Calculated properties

DFT-r2SCAN run on an O vacancy with added F near the interface of amorphous Al2O3 on amorphous SiO2, 1.2 Å into the amorphous Al2O3 from interface 2 (remark: one site in one model; a lower structure may be missing; not checked against measurements) finished: binding energy (positive if bound) relative to interstitial F 4.7 Å into the amorphous SiO2 (Fermi level at the VBM of amorphous Al2O3) = 2.94 eV, binding energy (positive if bound) relative to interstitial F 4.7 Å into the amorphous SiO2 (Fermi level at mid-gap of amorphous Al2O3) = 2.94 eV